Pt2SSe3 (#1)
functional: PBE+D3(BJ)
V/N: 19.2 Å^3/atom

Ru-Rh compound Ru2Rh (#15), +2.4% uniaxial strain along [001], other dimensions held
functional: rVV10
DOS within ~0.2 eV of EF: 0.934 states/eV per atom

titanium molybdenum nitride TiMoN2 (#164), on the lattice of WMoN2
functional: PW91
DOS within ~0.2 eV of EF: 0.258 states/eV per atom
mean Fermi speed: 3.629 10⁵ m/s

AlB2N3 (Cmc21)
functional: DFT-r2SCAN
me*: 0.84 m_e

GeSc2SeTe3 (#44), +4.5% biaxial strain in the (100) plane, other dimensions held
functional: MACE-MPA-0 (machine-learned potential)
strain-induced change in total energy: 28.38 meV per atom
average in-plane stress (tensile positive): 3.119 GPa

Cd3Be3SSe5 (P3m1)
functional: WC
V/N: 21.5 Å^3/atom

indium gallium aluminum antimonide In2GaAlSb4 (#115)
functional: DFT-PBE
a-axis lattice constant: 4.540 angstrom
lattice parameter c: 12.89 angstrom
mass density: 5.086 g/cm^3
nearest-neighbor distance averaged over all atoms: 2.753 angstrom

Rb2Ag2SiGeO6 (#5)
functional: DFT-PBEsol
ΔHf: -1.55 eV atom⁻¹

SnGe2SiO8 (Cmmm)
functional: DFT-PBEsol
a-axis lattice constant: 6.237 angstrom
unit cell dimension b: 6.347 angstrom
lattice parameter c: 5.857 angstrom
mass density: 6.016 g/cm^3
nearest-neighbor distance averaged over all atoms: 1.860 angstrom

In2Ga5As7 (P1)
functional: PET-MAD-S 1.6 (machine-learned potential)
bulk modulus B0: 59 GPa

LiBSeTe (#25)
functional: LAK
DOS within ~0.2 eV of EF: 0.087 states/eV per atom

Fe2CuNi (P3m1)
functional: MACE-MPA-0 (machine-learned potential)
lowest zone-center optical phonon frequency (negative if imaginary): 70.47 cm⁻¹

InGaAsSb (#156), +4.5% shear strain between [0001] and [1-100]
functional: DFT-r2SCAN
remark: doubtful: the gap is so narrow that the bands may be crossed or inverted
computed direct gap Eg,dir: 0.158 eV

TaS2, sheet, +0.8% biaxial strain in its plane
functional: DFT-r2SCAN
DOS within ~0.2 eV of EF: 0.753 states/eV per atom
strain-induced change in total energy: 1.961 meV per atom
average in-plane stress (tensile positive): 1.335 N/m

zinc hafnium zirconium oxide Zn2HfZrO6 (#123)
functional: MACE-MPA-0 (machine-learned potential)
lowest zone-center optical phonon frequency (negative if imaginary): -210.9 cm⁻¹

copper gallium oxide (#160), -1.5% biaxial strain in the (0001) plane
functional: MACE-MPA-0 (machine-learned potential)
strain-induced change in total energy: 3.729 meV per atom
average in-plane stress (tensile positive): -2.955 GPa

rhombohedral antimony (#166), +0.75% biaxial strain in the (11-20) plane
functional: DFT-PBEsol
average in-plane stress (tensile positive): 0.621 GPa

sodium lithium sulfide NaLiS2 (#194), +1.5% biaxial strain in the (0001) plane
functional: PET-OMAD-S (machine-learned potential)
V/N: 19.5 Å^3/atom

yttrium scandium gallium nitride YSc4GaN6 (#8)
functional: AM05
computed energy gap: 0.21 eV

MoOSe (#129)
functional: DFT-PBEsol
DOS within ~0.2 eV of EF: 0.559 states/eV per atom
C11: 180.4 GPa
C12: 142.2 GPa
C13: 18.25 GPa
C33: 45.35 GPa
C44: -0.88 GPa

Ag-Au-In compound AgAu2In3 (#156)
functional: PET-OMat-S (machine-learned potential)
remark: doubtful: it relaxed to a cell whose proportions differ from the given one's by over 8%
lowest zone-center optical phonon frequency (negative if imaginary): 24.29 cm⁻¹

vanadium nickel silicide VNiSi (#216), +4.5% biaxial strain in the (111) plane, other dimensions held
functional: DFT (LDA)
DOS within ~0.2 eV of EF: 1.399 states/eV per atom
mean Fermi speed: 1.162 10⁵ m/s
near-EF spin polarization: 88.43 %
highest spin magnetic moment among all atomic sites: 0.972 μ_B

Lu-Co-Zn-Pb compound Lu2CoZn4Pb4 (#25)
functional: LAK
DOS within ~0.4 eV of EF: 0.446 states/eV per atom

ruthenium nickel chloride RuNiCl6, free-standing 2D crystal, -0.5% biaxial strain in its plane
functional: DFT (LDA)
IP: 6.23 eV